According to r²SCAN+SOC, Pb₂Ge₃C [No. 8] has a DOS within ~0.2 eV of E_F of 0.111 states/eV per atom.
At the revTPSS level, TaRu₂In [No. 225] shows a DOS within ~0.2 eV of E_F of 0.141 states/eV per atom.
According to rev-vdW-DF2, Ca₂AgIn [No. 225] has a DOS within ~0.2 eV of E_F of 0.666 states/eV per atom and a mean magnitude of the group velocity on the Fermi surface of 6.357 10⁵ m/s.
According to DFT (r2SCAN), AgCu2I4 [P-42m] (+2.4% biaxial strain in the (001) plane, other dimensions held) has a DOS within ~0.2 eV of E_F of 0.849 states/eV per atom, an elastic strain energy of 6.024 meV atom⁻¹ and a mean biaxial stress (tension positive) of 1.140 GPa.
At the HSEsol level, LaYPtCu [No. 38] (lattice fixed to that of LaYPtPd) shows a DOS within ~0.2 eV of E_F of 0.601 states/eV per atom and a mean magnitude of the group velocity on the Fermi surface of 4.690 10⁵ m/s.
At the DFT (LDA) level, HfCo₂Cu [No. 123] shows a DOS within ~0.2 eV of E_F of 1.075 states/eV per atom, a mean magnitude of the group velocity on the Fermi surface of 1.846 10⁵ m/s, a spin polarization P close to the Fermi level of -59.40 % and a largest single-site spin moment (m_max) of 0.334 μB.
According to DFT (r2SCAN), BaLaMnO4 [I4mm] has a DOS within ~0.2 eV of E_F of 0.138 states/eV per atom, a spin polarization P close to the Fermi level of 100 % and a largest single-site spin moment (m_max) of 3.511 μB.
At the DFT (LDA) level, Sc₂RuCo₃ [No. 166] shows a DOS within ~0.2 eV of E_F of 1.303 states/eV per atom and a largest single-site spin moment (m_max) of 0.016 μB.
At the hybrid DFT (HSE06) level, TaO [No. 129] shows a DOS within ~0.2 eV of E_F of 0.486 states/eV per atom and a mean magnitude of the group velocity on the Fermi surface of 5.369 10⁵ m/s.
According to LDA (VWN), Ca₂Cu₂BiAs [No. 187] has a DOS within ~0.2 eV of E_F of 0.195 states/eV per atom.
At the DFT (r2SCAN) level, Au₂ScBO₄ [No. 82] (lattice fixed to that of Ag₂ScBO₄) shows a DOS within ~0.2 eV of E_F of 0.208 states/eV per atom.
According to hybrid DFT (HSE06), Ga2PN [P4/mmm] (-1.2% biaxial strain in the (001) plane) has a DOS within ~0.2 eV of E_F of 0.267 states/eV per atom, a mean magnitude of the group velocity on the Fermi surface of 6.250 10⁵ m/s, an elastic strain energy of 3.540 meV atom⁻¹ and a mean biaxial stress (tension positive) of -3.767 GPa.